Calculated properties

formula; space group; case; functional; remark; result
W(NtBu)2(NMe2)2 adsorbed on fluorinated bixbyite Y2O3(111), with 3.1 bridging F per nm²; -; coverage 0.52 per nm², intact; rev-vdW-DF2//r2SCAN+rVV10; not checked against measurements; adsorption energy, negative when adsorption is favourable -1.69 eV
Si(110):H; -; "reaction GeH3SiH3(g) + H* → GeH3* + SiH4(g) (exchange with a surface group; the molecule's Ge atom gives one of its own H atoms to the leaving group, and takes the surface's) at a surface Si atom, 1.25 nm² surface cell"; HSE06-D3(BJ)//r2SCAN+rVV10 with a CCSD(T) cluster correction; "not checked against measurements; the saddle covers only part of the step"; "reaction barrier with respect to the adsorbed initial state 1.58 eV; transition-state energy relative to the separated reactants 1.27 eV; reverse barrier from the adsorbed products 1.80 eV; overall barrier E_b (biggest climb from any state to a downstream state, up to and including desorption) 1.58 eV"
zinc-blende gallium arsenide; F4̄3m, No. 216; platinum interstitial defect, charge +1, spin 1/2, about C1 symmetry, nucleus: As with 4 Ga at 2.41 to 2.47 Å, 3.93 Å from the atom with the most spin; r2SCAN on HSE06 geometries; "the isotropic part lacks core polarization; in a test radical the isotropic part was over 25% off the all-electron value"; "⁷⁵As isotropic hyperfine coupling constant a_iso 19.8 MHz; axial hyperfine interaction parameter b for ⁷⁵As (where A∥ = a + 2b) 11.8 MHz"
bare TiN(100); -; one impact of a neutral 15 eV Ar atom, incident along the normal, on a line that passes 1.08 Å from N at the top and 1.12 Å from Ti 0.2 Å below the top, slab at 0 K, depths below the host's highest atom, negative above it; r2SCAN molecular dynamics; one trajectory, not a mean; "distance of the incident particle from the nearest target atom 1.3 fs into the simulation 4.09 Å; distance of the incident particle from the nearest target atom 8.9 fs into the simulation 3.46 Å; distance of the incident particle from the nearest target atom 16.6 fs into the simulation 2.86 Å; distance of the incident particle from the nearest target atom 24.4 fs into the simulation 2.30 Å; distance of the incident particle from the nearest target atom 33.3 fs into the simulation 1.92 Å; distance of the incident particle from the nearest target atom 38 fs into the simulation 1.81 Å"
ruthenium aluminide; Pm3̄m, No. 221; pair of carbon and nitrogen interstitials, CsCl type structure, 108-site supercell, 2.38 Å apart, sharing 1 host neighbour, C beside 2 Al and 4 Ru, N beside 2 Al and 2 Ru; r²SCAN; -; "excess relaxation volume of the pair over the two separated defects combined 0.5 Å3; largest displacement among the host lattice atoms 0.50 Å; C Bader charge -1.41 e; shortest carbon-aluminum distance 1.91 Å; N Bader charge -1.61 e; shortest nitrogen-aluminum distance 1.80 Å"
amorphous oxide of In and Zn in the atomic ratio 1:2; -; "Zn atom (bonded to 4 O; 3.91 Å from the defect) at an O vacancy (charge +2; the missing O was bonded to 1 In and 3 Zn; nearest metals Zn at 2.5 Å, In at 2.8 Å, Zn at 2.9 Å, Zn at 3.0 Å and Zn at 3.1 Å)"; LAK on r2SCAN geometries; "such values missed their lab check; a learned potential made the glass"; ⁶⁷Zn quadrupole coupling constant (C_Q) 26.3 MHz
gas-phase dissociative electron attachment e⁻ + ScEt2(OH) → ScEt(OH)⁻ + C2H5; -; -; r2SCAN-D4//ωB97X-D3(BJ); not checked against measurements; thermochemical threshold at 0 K 2.10 eV
zirconium-doped cubic SrTiO₃ (space group Pm-3m), 12.5% Ti-site substitution, 2.1×10²¹ cm⁻³; -; periodically repeated neutral dopants, lattice constants fixed at the undoped r2SCAN values, no SOC; LAK on r2SCAN geometries; "not checked against measurements; forms that distort the whole host were lower"; "shift of the valence band maximum on doping, referenced to the host atomic cores -0.058 eV; VBM spectral weight 99 %; VBM weight on Zr 0.0 %; CBM shift upon doping, with host-core alignment 0.052 eV; retained spectral weight at the conduction band minimum (CBM) 73 %; Zr contribution to the conduction band minimum 0.7 %"
SiH₃Cl(ads) → SiH₂Cl(ads) + H(ads) on Mo₃Si(110) (Si termination, O precoverage 17.0 nm⁻²); -; 1.35 nm² surface supercell; RPBE//rev-vdW-DF2; "the layer has a lower arrangement that the search missed; the surface itself rearranges; counts from the reactant's rearranged layer; the top may be too high, as its layer is in a higher form than the reactant's; the search may have missed a lower arrangement of the layer; may include a further rebuilding of the surface; only an estimate, as no saddle converged"; energy of the activated complex relative to the reactant in the gas phase 4.89 eV
gaseous SnMe(OMe)3; -; name: trimethoxo(methyl)tin; G0W0@ωB97X-D3(BJ)//ωB97X-D3(BJ); not checked against measurements; "electron binding energy of occupied level 2, numbered downward from the highest with degenerate levels taken together 10.9 eV; electron binding energy of occupied level 3, numbered downward from the highest with degenerate levels taken together 11.7 eV; electron binding energy of occupied level 4, numbered downward from the highest with degenerate levels taken together 12.5 eV; electron binding energy of occupied level 5, numbered downward from the highest with degenerate levels taken together 14.7 eV; electron binding energy of occupied level 6, numbered downward from the highest with degenerate levels taken together 15.0 eV; electron binding energy of occupied level 7, numbered downward from the highest with degenerate levels taken together 15.4 eV"
additional iridium atom in the amorphous SrTiO₃ matrix; -; total cell charge 0, mean over cells of the lowest-energy site; r2SCAN+rVV10 on r2SCAN geometries; "not checked against measurements; a learned potential made the glass"; "incorporation energy with respect to bulk Ir 3.28 eV; formation energy with μ_Ir set to the energy of an isolated Ir atom -4.29 eV"
wurtzite gallium nitride; P6₃mc, No. 186; complex formed by an iron substitutional on gallium and a lithium interstitial defect, charge 0, spin 2, about Cs symmetry, nucleus: N with 1 Li at 1.89 Å, 3 Ga at 1.93 to 1.97 Å and 1 Fe at 2.15 Å, 2.15 Å from the atom with the most spin, mean of 2 alike; r2SCAN on HSE06 geometries; -; "¹⁴N NQCC -1.07 MHz; spin density integrated over the atom's Voronoi cell 0.062 electrons"
alpha-quartz SiO2; P3221; As on Si's site next to Ga on Si's site, charge +1, spin 1/2, about C1 symmetry, nucleus: Ga with 4 O at 1.75 to 1.94 Å, part of the defect, 1.94 Å from the atom with the most spin; r2SCAN on HSE06 geometries; HSE06, which gave the structure, may spread the hole too far; spin density integrated over the atom's Voronoi cell -0.009 electrons
YF3(010); -; reaction Y* + CO(g) → Y(CO)* at a top Y atom (originally bonded to 8 F), 1.66 nm² cell; r2SCAN+rVV10; not checked against measurements; reaction energy of ligand uptake -0.46 eV
free-standing (101) slab of nonpolar orthorhombic (Pbcn) Hf₀.₅Zr₀.₅O₂ with 12 cation layers; -; 4.9 x 5.7 x 5.2 Å reference cell for hkl, interleaved Hf and Zr planes, uncovered surfaces; r2SCAN+rVV10; "not checked against measurements; it may have no barrier to the lower form; only metastable"; "surface energy (mean of both faces) 1.8 J m-2; excess energy over the monoclinic bulk crystal (space group P21/c) 512.1 meV per cation; E_rel with respect to the lowest minimum located for this film 27 meV per cation; magnitude of the vacuum-level step across the film 0.07 eV"
wurtzite AlN; P63mc; Co on Al's site, charge +1, spin 5/2, about C3v symmetry, nucleus: N with 4 Al at 1.89 Å, 4.74 Å from the atom with the most spin, mean of 9 alike; HSE06; -; "¹⁴N isotropic hyperfine coupling constant 0.28 MHz; axial part b of the ¹⁴N hyperfine interaction (A∥ = a_iso + 2b) 0.20 MHz; ¹⁴N NQCC 0.13 MHz; η_EFG 0.24; spin density integrated over the atom's Voronoi cell 0.013 electrons; s-orbital spin population in the atom's PAW sphere 0.001 electrons"